Calculated properties

AuPdCa (space group Imma, #74); DFT-PBEsol; density of states within about 0.2 eV of the Fermi level: 0.313 states/eV per atom; shear modulus (Hill average): 43.39 GPa; Young's modulus (Hill average): 114.5 GPa; Drude plasma energy (mean over directions): 4.087 eV; resistivity times mean free path, ρλ (mean over directions): 20.14 10⁻¹⁶ Ω m²; Poisson's ratio (Hill average): 0.319
RhIr$_2$Ta$_3$Zr$_6$ (space group Cmmm, #65), biaxially strained by +2.25% in the (100) plane; DFT-PBEsol; density of states within about 0.4 eV of the Fermi level: 0.902 states/eV per atom; energy relative to the unstrained cell: 13.17 meV/atom; mean in-plane stress, positive in tension: 4.911 GPa